Simulation summary

DFT-r2SCAN predicts that CaSi(BO₃)₂ (space group R-3, #148) has a stiffness matrix element C11 of 396 GPa, a stiffness matrix element C12 of 96.1 GPa, a stiffness matrix element C13 of 82.6 GPa, a stiffness matrix element C33 of 177 GPa, a stiffness matrix element C44 of 53.2 GPa and a stiffness matrix element C14 of 17.8 GPa.

DFT-r2SCAN predicts that BaRh₂In₂ (space group P4/nmm, #129) has a width of the hyperbolic region of 0.00 eV and an average interband contribution to Im(ε) in the 800–2500 nm range of 40.

DFT-r2SCAN predicts that Ca₂Rh₃CuAs₄ (space group P-4m2, #115) has an imaginary part of the interband dielectric function at 3 eV of 6.4 and an imaginary part of the interband dielectric function at 5 eV of 7.3.

DFT-r2SCAN gives Au8InGe2 (space group C2/m) an enthalpy of formation of 0.04 eV/atom.

DFT-r2SCAN predicts that K3ScGe2O7 (space group P63/mmc) has a ⟨V_Bader⟩(K) of 19.5 Å³, a ⟨V_Bader⟩(Sc) of 8.4 Å³, a ⟨V_Bader⟩(Ge) of 7.8 Å³ and a ⟨V_Bader⟩(O) of 16.5 Å³.

DFT-r2SCAN predicts that LaNiPtSb₂ (space group P4/nmm, #129) has a lightness in the CIE L*a*b* color space of 75, a CIE a* of 1, a CIELAB b* (+ yellow, − blue) of 4 and a CIELAB chroma C* of 4.

DFT-r2SCAN predicts that La₂Rh₄CuSn₃ (space group P-4m2, #115) has a La 5d orbital occupancy per atom of 2.0, a centroid of the occupied La 5d PDOS (EF = 0) of -2.45 eV, a La 4f orbital occupancy per atom of 0.2, a centroid of the occupied La 4f PDOS (EF = 0) of -1.72 eV, a Rh 4d orbital occupancy per atom of 8.5 and a centroid of the occupied Rh 4d PDOS (EF = 0) of -2.36 eV.

r²SCAN+rVV10 predicts that KCu₂VBr₈ (space group P-1, #2) has a spacing between the uppermost valence band and the next one of like spin of 0.12 eV.

DFT-r2SCAN gives arsenopyrite-type cobalt diantimonide an interband absorption onset energy of 0.30 eV, a percentage of solar radiation absorbed by an opaque slab of 46 %, a visible light transmittance of a 10 nm film of 13 %, a width of the hyperbolic region of 0.00 eV and an average interband contribution to Im(ε) in the 800–2500 nm range of 17.

r²SCAN+rVV10 predicts that Rb₂Pt₂Cd (space group R-3m, #166) has a small-sphere absorption in water over the 400–700 nm range of 36 μm²/μm³ and a small-sphere absorption in water over the 700–1350 nm range of 16 μm²/μm³.

r²SCAN with spin–orbit coupling gives CsSn (space group I4₁/acd, #142) a r2SCAN+SOC band gap of 0.95 eV.

r²SCAN+U gives LiTl4Ni4O12 (space group P1) a calculated smallest valence-to-conduction band separation at the same k-point of 0.45 eV and a calculated Eg (with SOC) of 0.21 eV.

r²SCAN+U gives CaMoF₅ (space group C2/c, #15) a valence band effective density of states Nv at 300 K of 2.7e+20 cm^-3 and a spacing between the uppermost valence band and the next one of like spin of 0.13 eV.

r²SCAN+U gives NiTi₄(PO₄)₆ (space group R-3, #148) a volume of 12.4 Å³/atom.

r²SCAN+rVV10 predicts that C₁₅H₈Cl₅NO (space group P-1, #2) has an enthalpy of formation of -0.06 eV/atom.

r²SCAN+rVV10 gives Rb4BeAs2 (space group R-3m) a CBM effective mass of 0.30 m_0.

DFT-r2SCAN predicts that Ti4WGe3 (space group I4/mcm) has a closest Ge–Ge contact distance of 2.56 Å, a closest W–W contact distance of 2.56 Å, a Ti–Ge nearest-neighbor distance of 2.63 Å and a W–Ge nearest-neighbor distance of 2.63 Å.

DFT-r2SCAN predicts that CaMgGa₃ (space group I-4m2, #119) has a modulus of elasticity in shear of 41.8 GPa, an E-modulus of 100 GPa, a Poisson ratio of 0.20, a ρ of 4.40 g cm⁻³, an incompressibility K of 55.6 GPa and an AU of 0.13.

DFT-r2SCAN gives BaSrGa₃ (space group Cmcm, #63) an imaginary part of the interband dielectric function at 3 eV of 9.8 and an imaginary part of the interband dielectric function at 5 eV of 5.2.

DFT-r2SCAN gives MoRh2Zn (space group P4/mmm) a density of states at the Fermi energy of 0.55 per eV per atom.

DFT-r2SCAN predicts that PrNiGe₃ (space group Cmmm, #65) has a Pr 5d PDOS at EF (states/eV/Pr atom) of 0.43, a Ni 3d PDOS at EF (states/eV/Ni atom) of 0.34, a Ge 4s PDOS at EF (states/eV/Ge atom) of 0.019 and a Ge 4p PDOS at EF (states/eV/Ge atom) of 0.16.

DFT-r2SCAN predicts that Zr₆Zn₅Al (space group Immm, #71) has a Zr–Zn nearest-neighbor distance of 2.87 Å and a Zr–Al nearest-neighbor distance of 2.91 Å.

DFT-r2SCAN gives BaSrSn (space group Pnma) a ⟨q_Bader⟩(Ba) of 1.07 e, a ⟨q_Bader⟩(Sr) of 1.28 e and a ⟨q_Bader⟩(Sn) of -2.35 e.

DFT-r2SCAN gives La3PtZn3 (space group Imm2) a volume of 25.3 Å³/atom.